First-principles data

Q: What does r2SCAN+rVV10 give for the reaction O-H* + Si2Cl6 → O-Si(SiCl3)Cl2* + HCl (first ligand exchange; SiCl3 = trichlorosilyl) on hydroxylated monoclinic ZrO2(-111) surface bearing 4.5 bridging OH per nm² (calculated in a cell of 1.33 square nanometers) (remark: the saddle covers only part of the step; so low a frequency is only rough)?
A: The transition-state ν_imag (lower bound) is 138 cm^-1.